{"formula": "MgAl2O4 spinel", "sg": "Fd-3m", "case": "interstitial Li", "xc": "DD-RSH-CAM", "shortest Li–Mg separation, defect charge +1 [Å]": 2.03}